At the r2SCAN with HSE06 band edges level, an oxygen interstitial in ordered Ga1.5Al0.5O3 [P-1] (remark: further charges may be stable) shows an ε(1+/0) − E_v of 1.31 eV, an E_c − ε(1+/0) of 3.32 eV, an ε(0/2−) − E_v of 3.18 eV and an E_c − ε(0/2−) of 1.45 eV. According to HSE06, an oxygen-site vacancy in cubic scandium oxide [Ia-3] (remark: at or just beyond a band edge in HSE06) has an ε(1−/2−) − E_v of 5.73 eV and an E_c − ε(1−/2−) of -0.04 eV. According to r2SCAN with HSE06 band edges, Ca on Zr's site in ZrO2 [P42/nmc] (remark: further charges may be stable) has an ε(0/2−) − E_v of 1.29 eV and an E_c − ε(0/2−) of 4.42 eV. At the r2SCAN with HSE06 band edges level, a lithium atom occupying a magnesium lattice site in MgSiAsP [I2_12_12_1] shows an ε(0/1−) − E_v of 0.14 eV and an E_c − ε(0/1−) of 1.75 eV. At the HSE06 level, a boron atom occupying a silicon lattice site in SnPt2Ti2Si [Pm] (1a (0.25, 0, 0.24)) shows an ε(1+/0) − E_v of 0.12 eV, an E_c − ε(1+/0) of 1.32 eV, an ε(0/1−) − E_v of 0.13 eV and an E_c − ε(0/1−) of 1.30 eV. According to HSE06, a lithium atom occupying a mercury lattice site in Cd2HgS3 [Cc] (remark: further charges may be stable) has an ε(1+/1−) − E_v of 0.21 eV and an E_c − ε(1+/1−) of 1.31 eV. At the r2SCAN with HSE06 band edges level, interstitial H in Sr2GaTaO6 [I4/m] (remark: further charges may be stable) shows an ε(1+/1−) − E_v of 3.97 eV and an E_c − ε(1+/1−) of 1.69 eV. At the r2SCAN with HSE06 band edges level, an oxygen-site vacancy in Hg2P2O7·2H2O [P-1] (lattice site 2i, frac. coords [0.12, 0.17, 0.56]) (remark: further charges may be stable) shows an ε(2+/0) − E_v of 2.55 eV and an E_c − ε(2+/0) of 1.22 eV. At the HSE06 level, In on Sn's site in rutile SnO2 [P42/mnm] shows an ε(1+/0) − E_v of 0.27 eV, an E_c − ε(1+/0) of 2.57 eV, an ε(0/1−) − E_v of 0.53 eV and an E_c − ε(0/1−) of 2.31 eV. According to HSE06, a silicon-site vacancy in 3C-silicon carbide [F-43m] (remark: v_Si can rearrange into a lower defect) has an ε(0/1−) − E_v of 1.39 eV and an E_c − ε(0/1−) of 0.84 eV. According to HSE06, a lanthanum atom occupying a barium lattice site in BiBa2SbO6 [R-3] has an ε(1+/1−) − E_v of 2.58 eV and an E_c − ε(1+/1−) of 0.28 eV. At the r2SCAN with HSE06 band edges level, a manganese atom occupying an aluminum lattice site in andalusite (Al2SiO5) (at (0, 0, 0.24) on a 4e lattice site) shows an ε(1+/0) − E_v of 2.09 eV, an E_c − ε(1+/0) of 4.73 eV, an ε(0/1−) − E_v of 4.46 eV and an E_c − ε(0/1−) of 2.36 eV. According to HSE06, an indium atom occupying a cadmium lattice site in BeCd3S4 [P-43m] (remark: further charges may be stable) has an ε(1+/0) − E_v of 2.72 eV and an E_c − ε(1+/0) of 0.04 eV. According to HSE06, Al on Sn's site in MgZnSn2As4 [I-4] (site 2d at 0 0.5 0.75) has an ε(0/1−) − E_v of 0.02 eV and an E_c − ε(0/1−) of 0.95 eV. At the HSE06 level, a samarium atom occupying a mercury lattice site in AlHg2CuS4 [I-4] (direct coordinates 0 0.5 0.25, Wyckoff symbol 2c) (remark: 4f levels left out) shows an ε(1+/0) − E_v of 1.33 eV and an E_c − ε(1+/0) of 0.00 eV. According to HSE06, the hydrogen interstitial in Li3NaSiO4 [I4_1/a] has an ε(1+/1−) − E_v of 4.44 eV and an E_c − ε(1+/1−) of 2.04 eV. According to HSE06, a fluorine atom occupying a selenium lattice site in Ag2B2SeS3 [C2] has an ε(1+/0) − E_v of 1.62 eV, an E_c − ε(1+/0) of 1.13 eV, an ε(0/1−) − E_v of 1.74 eV and an E_c − ε(0/1−) of 1.01 eV. According to HSE06, a chlorine atom occupying an oxygen lattice site in orthorhombic barium germanate (4a (0.24, 0.62, 0.68)) has an ε(1+/1−) − E_v of 3.60 eV and an E_c − ε(1+/1−) of 1.89 eV. According to r2SCAN with HSE06 band edges, a copper-site vacancy in Cu3PS4 (copper thiophosphate) [Pmn2_1] (2a (0, 0.15, 0)) has an ε(0/1−) − E_v of 0.11 eV and an E_c − ε(0/1−) of 2.13 eV. According to r2SCAN+rVV10 with HSE06 band edges, a zirconium atom occupying an yttrium lattice site in CdYCsSe3 [Cmcm] has an ε(1+/0) − E_v of 2.00 eV, an E_c − ε(1+/0) of 1.14 eV, an ε(0/1−) − E_v of 2.87 eV and an E_c − ε(0/1−) of 0.27 eV. According to r²SCAN, a niobium atom occupying a hafnium lattice site neighboring a calcium atom occupying a hafnium lattice site in m-hafnium oxide has an ε(1−/2−) − E_v of 3.64 eV and an ε(2−/3−) − E_v of 4.27 eV. According to HSE06, a calcium interstitial in Nb2Ca4O9 [P2_1/c] (remark: further charges may be stable) has an ε(2+/1+) − E_v of 4.26 eV and an E_c − ε(2+/1+) of 0.69 eV. According to HSE06, a neodymium atom occupying a magnesium lattice site in MgNH (magnesium imide) [P6/m] (on the 6j site with fractional coordinates 0.07, 0.43, 0) (remark: 4f levels left out) has an ε(1+/0) − E_v of 3.39 eV and an E_c − ε(1+/0) of 0.12 eV. According to DD-RSH-CAM, an oxygen-site vacancy in MoLa2O6 [I4_1/acd] (at (0.24, 0, 0.25) on a 16e lattice site) (remark: further charges may be stable) has an ε(2+/1+) − E_v of 3.90 eV and an E_c − ε(2+/1+) of 1.24 eV. According to r2SCAN with HSE06 band edges, an oxygen-site vacancy in BaTa2O6 (barium metatantalate) [P-31m] has an ε(1−/2−) − E_v of 5.40 eV and an E_c − ε(1−/2−) of 0.53 eV. According to r2SCAN with HSE06 band edges, a nitrogen interstitial in Zr2ON2 [P1] (remark: further charges may be stable) has an ε(3+/2+) − E_v of 0.52 eV, an E_c − ε(3+/2+) of 2.13 eV, an ε(2+/1+) − E_v of 0.82 eV, an E_c − ε(2+/1+) of 1.82 eV, an ε(1+/0) − E_v of 1.35 eV and an E_c − ε(1+/0) of 1.30 eV. At the HSE06 level, the hydrogen interstitial in half-Heusler PdYSb [F-43m] shows an ε(0/1−) − E_v of 0.01 eV and an E_c − ε(0/1−) of 0.42 eV. At the DD-RSH-CAM level, an oxygen interstitial in β-vanadium pentoxide [P2_1/m] shows an ε(1+/0) − E_v of 2.91 eV and an E_c − ε(1+/0) of 0.90 eV. At the PBE0 level, a phosphorus atom occupying a silicon lattice site neighboring a boron atom occupying a silicon lattice site in HfSiO4 (hafnium silicate) [I4_1/amd] (remark: some electrons of B_Si–P_Si(-4) may be the host's own; B_Si–P_Si(-4) may not be converged) shows an ε(2−/4−) − E_v of 7.04 eV. According to r2SCAN with HSE06 band edges, nitrogen on the silicon site in Ca2Ba3Si2N6 [C2/c] has an ε(1+/1−) − E_v of 1.46 eV, an E_c − ε(1+/1−) of 1.18 eV, an ε(1−/2−) − E_v of 2.54 eV and an E_c − ε(1−/2−) of 0.09 eV. At the r2SCAN with HSE06 band edges level, an antimony atom occupying a tin lattice site in Sn2Na3ClF6 [R-3c] shows an ε(1+/0) − E_v of 3.00 eV, an E_c − ε(1+/0) of 1.23 eV, an ε(0/1−) − E_v of 3.30 eV and an E_c − ε(0/1−) of 0.93 eV. At the r2SCAN with HSE06 band edges level, a bromine atom occupying a tellurium lattice site in orthorhombic iron ditelluride shows an ε(1+/0) − E_v of 0.33 eV, an E_c − ε(1+/0) of 0.76 eV, an ε(0/1−) − E_v of 0.78 eV and an E_c − ε(0/1−) of 0.31 eV.